## bilayer of GaSe-type GaInS2 (S-Ga-In-S from the bottom) on SnS2 in AbC BaaB stacking, stacking sequence read from the bottom up, capital letters denote anions, lattice-matched by strain
rev-vdW-DF2 results
remark: not checked against measurements
Ev vs. top-surface vacuum level: -6.687 eV
E_CBM − E_vac (top side): -5.877 eV